Calculated properties

Task: estimate the r²SCAN result for the (001) surface of CuGa2O(SeO3)3 (Pmna) (ending in O over Se).
Answer: computed gap at face 0.73 eV

Q: What does r²SCAN give for the (112) face of TiAl3-type VPd3 (outermost layer VPd3, subsurface VPd3)?
A: The work function is 4.73 eV.